DFT results

formula	system	functional	V per cation [Å³]	mean polar shift of the anions from ideal fluorite positions [Å]	average in-plane normal stress, (σ1 + σ2)/2, tension positive [GPa]
Pca2₁ Hf0.5Zr0.5O2 with 6.25% Sr on cation sites, compensated by vacancies on 3.12% of O sites	(001)-oriented film at -2% biaxial strain, single Hf15Zr15Sr2O62 special quasirandom structure	r2SCAN+rVV10	33.12	0.294	-8.8